{"formula": "NH₂/NH-terminated β-Si₃N₄(0001) (6.0 NH₂/nm², 6.0 NH/nm²)", "case": "etch step (*N)2(*NH)Si(OH) + HF(g) → (*N)2(*NH)SiF + H2O(g) (HF replacing OH), 1.50 nm² surface cell", "xc": "r²SCAN+rVV10", "remark": "this method missed its lab check on barriers", "activation barrier (from the adsorbed state) [eV]": 1.65, "transition-state energy (relative to the separated reactants) [eV]": 0.92, "reverse barrier (from the adsorbed products) [eV]": 1.73}